First-principles data

[the study of a defect (r2SCAN, against HSE06's band edges, with one trapped carrier's self-interaction removed)] cubic ordered In0.25Al0.75As [P-43m, No. 215], Cu_Al defect: defect's formation energy in mid-gap, under the growth that favours it = 0.86 eV
[the study of a defect (r2SCAN, against HSE06's band edges)] wurtzite GaN, Cu_Ga defect: defect's formation energy in mid-gap, under the growth that favours it = 3.98 eV
[the study of a defect (r2SCAN, against HSE06's band edges, with one trapped carrier's self-interaction removed)] Bi14WO24 [P1], Pb on Bi's site: defect's formation energy in mid-gap, under the growth that favours it = 0.34 eV
[the study of a defect (r2SCAN, against HSE06's band edges)] rhombohedral LaBiO3 [R3c, No. 161], Cu_i defect: defect's formation energy in mid-gap, under the growth that favours it = 1.87 eV, interstitial's formation energy in mid-gap, from its element = 1.87 eV
[the study of a defect (r2SCAN, against HSE06's band edges)] corundum-type Mg4Ta2O9 [P-3c1, No. 165], Co_i defect: defect's formation energy in mid-gap, under the growth that favours it = 1.62 eV, interstitial's formation energy in mid-gap, from its element = 1.62 eV
[the study of a defect (r2SCAN, against HSE06's band edges, with one trapped carrier's self-interaction removed)] orthorhombic ordered In0.5Al0.5N [Pna21, No. 33], Vac_In defect: defect's formation energy in mid-gap, under the growth that favours it = 6.12 eV
[the study of a defect (r2SCAN+rVV10, against HSE06's band edges)] monoclinic Ag2CdGeTe3Se [Cm, No. 8], Cl_i defect: defect's formation energy in mid-gap, under the growth that favours it = 1.81 eV, interstitial's formation energy in mid-gap, from its element = 0.19 eV
[the study of a defect (r2SCAN, against HSE06's band edges)] kesterite Cu2ZnGeTe4, Cu_i defect: defect's formation energy in mid-gap, under the growth that favours it = 1.12 eV, interstitial's formation energy in mid-gap, from its element = 0.92 eV
[the study of a defect (r2SCAN, against HSE06's band edges)] orthorhombic Ca2SnO4 [Pbam, No. 55], Cr_Sn defect: defect's formation energy in mid-gap, under the growth that favours it = 0.57 eV
[the study of a defect (r2SCAN+rVV10, against HSE06's band edges)] Te2SeO7 [Pmn21], Co on Te's site: defect's formation energy in mid-gap, under the growth that favours it = 1.23 eV
[the study of a defect (r2SCAN, against HSE06's band edges)] rhombohedral Sc2O3 [R-3c, No. 167], N_i defect: defect's formation energy in mid-gap, under the growth that favours it = 5.33 eV, interstitial's formation energy in mid-gap, from its element = 4.30 eV
[the study of a defect (r2SCAN, against HSE06's band edges)] SrPdTeO6 [P312], Pd vacancy: defect's formation energy in mid-gap, under the growth that favours it = 6.10 eV
[the study of a defect (r2SCAN, against HSE06's band edges)] Mg2GeO4 [Pnma], Ag on Mg's site: defect's formation energy in mid-gap, under the growth that favours it = 1.91 eV
[the study of a defect (r2SCAN+rVV10, against HSE06's band edges)] tetragonal Cd2SnSiAs4 [I-4, No. 82], Na_Cd defect: defect's formation energy in mid-gap, under the growth that favours it = 0.84 eV
[the study of a defect (r2SCAN, against HSE06's band edges)] BaCa2O3 [P-3m1], N on O's site: defect's formation energy in mid-gap, under the growth that favours it = 1.41 eV, defect's formation energy in mid-gap on its cheapest site, under the growth that favours it = 1.38 eV
[the study of a defect (r2SCAN, against HSE06's band edges)] zinc-blende BP [F-43m], C on P's site: defect's formation energy in mid-gap, under the growth that favours it = 1.49 eV